Simulation summary

Compound	Space group	System	Functional	Remark	Result
surface reaction SiHN(C(CH$_{3}$)(NCH$_{3}$))(CH$_{3}$)(ads) → SiN(C(CH$_{3}$)(NCH$_{3}$))(CH$_{3}$)(ads) + H(ads) on Ru(10$\bar{1}$1)	-	-	optB88-vdW//rev-vdW-DF2	the same calculation in rev-vdW-DF2 missed its lab check; no saddle, as the path falls straight to the products	barrier along the proposed path, relative to the adsorbed reactant 0.49 eV
monoclinic HfO2	P21/c	La on Hf's site next to a vacancy of O, charge -2, spin 1/2, on the O site with 3 Hf at a mean 2.08 Å, about C1 symmetry	r2SCAN on HSE06 geometries	-	combined contribution of all hafnium atoms to the net spin magnetisation 0.61 electrons; combined contribution of all lanthanum atoms to the net spin magnetisation 0.02 electrons; combined contribution of all oxygen atoms to the net spin magnetisation 0.36 electrons
dehydrated amorphous SiO$_{2}$ with strained, exposed Si sites and 1.4 free OH/nm²	-	O atom (in C3H9HfO3; bonded to C and Hf; accepting an H bond from O; one of 2 alike) of reacted Hf(OMe)4 (split into C3H9HfO3 (on O and Si) and CH3O (on Si)), coverage 0.69 per nm²	r2SCAN ΔSCF on r2SCAN+rVV10 geometries	not checked against measurements; one small patch, and a learned potential made the glass; the surface is metastable, as it has a lower form; other products may be lower	O 1s binding energy shift relative to O bonded to C and Hf in gas-phase Hf(OMe)4 -0.32 eV; initial-state part of the O 1s shift (relative to O bonded to C and Hf in gaseous Hf(OMe)4) 0.48 eV; final-state (screening) part of the O 1s shift (relative to O bonded to C and Hf in gaseous Hf(OMe)4) -0.80 eV
reactant complex of the gas-phase reaction Mo(MeCp)(CO)2(NO) + C6H5OH → Mo(OC6H5)(CO)2(NO) + MeCpH	-	singlet; second reactant: a molecular model of a phenolic hydroxyl; surface modeled: an oxidised carbon mask, or a resist; MeCpH: 1-methylcyclopentadiene	ωB97X-D3(BJ)	-	H–C distance (bond formed in the reaction) 4.36 angstrom; H-C MBO (bond formed on reaction) 0.00
organosilicate glass (SiCOH) with CH2 as a quarter of its bridges (modelled as Si32C16O48H32)	-	reaction Si-O + H2O → Si-OH + H-O of one molecule with one Si-O bond, at one 1.64 Å bond picked as typical, with the attacked Si bonded to 2 O and 2 C, and the leaving O to 2 Si at an angle of 131° to the bond	PBE0-D3(BJ) on r2SCAN+rVV10 geometries	not checked against measurements; the glass is a bond-switching model	encounter complex energy relative to the infinitely separated molecule and glass -0.55 eV
romarchite (tin(II) oxide)	-	vanadium dopant on a Sn site, with the pure elements as reservoirs	r2SCAN+rVV10 with HSE06 band edges	an unsure finite-size correction; not checked against measurements	E$_{form}$ (E$_{F}$ at midgap) -0.60 eV; preferred defect charge q with the electron chemical potential at mid-gap 1 e
glassy InGaZnO$_{4}$	-	O vacancy holding one H (charge 0; as H on metal; the missing O was bonded to 2 In and 1 Zn; nearest metals In at 1.9 Å, In at 2.2 Å, Zn at 2.4 Å, Ga at 3.4 Å and Ga at 3.6 Å)	r²SCAN	not checked against measurements; a learned potential made the glass; it may ionize in a larger cell; this form is never the stable one in HSE06	root-mean-square width of the entire electron spin resonance spectrum arising from indium, gallium and hydrogen hyperfine interactions 538.1 mT; rms width of the whole ESR spectrum from In, Ga and H hyperfine coupling with the dominant nucleus omitted 137.7 mT; participation ratio (PR) of the spin density as a fraction of a roughly 170-atom cell 0.044
Si$_{0.75}$Ge$_{0.25}$(001)-(2×1) with H background coverage around the reaction site, fully strained to Si (−1.0%)	-	reaction SiHCl3(g) → SiHCl2* + Cl* (dissociative adsorption; SiHCl2 goes to the Ge atom and Cl to the Si atom) at the two atoms of one dimer (bare Si and bare Ge), 2.36 nm² cell	ωB97M-V//r2SCAN+rVV10	r2SCAN+rVV10 missed its lab check on barriers; one random arrangement of the alloy	surface reaction barrier from the adsorbed reactant, E$_{act}$ 0.29 eV; E$_{TS}$ − E(separated reactants) -0.22 eV; ΔE‡_rev 2.10 eV; overall reaction barrier, maximum energy rise from any state to a subsequent state 0.29 eV